Co2Al5 (space group P6_3/mmc, hexagonal), cobalt-site platinum (Pt_Co) (12-fold site), 1 in every 8 substituted / r²SCAN / substitution energy: -1.16 eV
ZnIr2Te4 (space group I4_1/amd, tetragonal), zinc-site gallium (Ga_Zn), 1 in every 4 substituted / PET-OMat-S+D3(BJ) (machine-learned potential) / substitution energy: 0.22 eV
MgCu2SiS4 (space group Pmn2_1, orthorhombic), magnesium-site molybdenum (Mo_Mg), 1 in every 4 substituted / MACE-MPA-0 (machine-learned potential) / substitution energy: 3.45 eV
RbKPdBr4 (space group Pmmm), Na substituting for Rb, 1 in 8 / PBEsol / substitution energy: 0.71 eV
ScSnO2 (space group R-3m), Mn substituting for Sn, 1 in 7 / r²SCAN (remark: doubtful) / substitution energy: -1.03 eV
Ni2In3 (space group P-3m1, trigonal), nickel-site platinum (Pt_Ni), 1 in every 12 substituted / r²SCAN / substitution energy: -0.83 eV
Zr2Ta2WC5 (space group C2/m), Ti substituting for Zr, 1 in 6 / r²SCAN / substitution energy: 0.20 eV
wolframite-type magnesium tungsten oxide (space group P2/c, monoclinic), magnesium-site gold (Au_Mg), 1 in every 4 substituted / r²SCAN+rVV10 / substitution energy: 8.19 eV
W3MoSe4Te4 (space group P-6m2), Nb substituting for Mo, 1 in 4 / r²SCAN+rVV10 / substitution energy: -0.99 eV
Ba2Zn2PAsO (space group Cm, monoclinic), zinc-site mercury (Hg_Zn) (site 2 of 2), 1 in every 8 substituted / PET-OMat-S (machine-learned potential) / substitution energy: 1.11 eV
YScPt4Al2 (space group P-6m2, hexagonal), aluminum-site germanium (Ge_Al), 1 in every 8 substituted / HSE06 / substitution energy: 0.77 eV
YAgIn5 (space group P4/mmm, tetragonal), silver-site cadmium (Cd_Ag), 1 in every 4 substituted / HSE06 / substitution energy: 0.48 eV
La4SbAs2Te (space group P2/m), Br substituting for Te, 1 in 4 / r²SCAN / substitution energy: 0.05 eV
Hf3ZrN4 (space group P-6m2, hexagonal), nitrogen-site carbon (C_N) (next to 6 Hf), 1 in every 16 substituted / PET-OMat-S (machine-learned potential) / substitution energy: 1.69 eV
yttrium hexaboride (space group Pm-3m, cubic), yttrium-site potassium (K_Y), 1 in every 4 substituted / N12 (remark: doubtful) / substitution energy: 1.51 eV
La3RhAg2In3 (space group P31m, trigonal), indium-site zinc (Zn_In), 1 in every 9 substituted / PBEsol / substitution energy: 0.60 eV
BaAu3Si (space group P21/m), Pb substituting for Si, 1 in 6 / N12 (remark: doubtful: it includes the strain energy of another functional's geometry) / substitution energy: 1.38 eV
Ag2SnTe3 (space group Fdd2), I substituting for Te (site 1 of 3), 1 in 12 / r²SCAN+D3(BJ) / substitution energy: 0.17 eV
MgZrRhAl (space group F-43m), Cd substituting for Al, 1 in 8 / SevenNet-0 (machine-learned potential) / substitution energy: 0.79 eV
2H-SnS2 (space group P-3m1), Cd substituting for Sn, 1 in 9 / LDA (remark: doubtful: it includes the strain energy of another functional's geometry) / substitution energy: 1.57 eV
NaLi2InF6 (space group R3, rhombohedral), lithium-site lead (Pb_Li) (site 1 of 2), 1 in every 8 substituted / HSE06 (remark: doubtful: it includes the strain energy of another functional's geometry) / substitution energy: 5.57 eV
V4C2PS (space group P-6m2, hexagonal), carbon-site nitrogen (N_C), 1 in every 8 substituted / optB88-vdW (remark: doubtful: it includes the strain energy of another functional's geometry) / substitution energy: -0.99 eV
PbFAt, lead-site silver (Ag_Pb) in a sheet, 1 in every 8 substituted / HSE06 (remark: doubtful: it includes the strain energy of another functional's geometry) / substitution energy: 1.94 eV
β1-Cu3Al (space group Fm-3m, cubic), aluminum-site titanium (Ti_Al), 1 in every 8 substituted / AM05 (remark: doubtful: it includes the strain energy of another functional's geometry) / substitution energy: 1.03 eV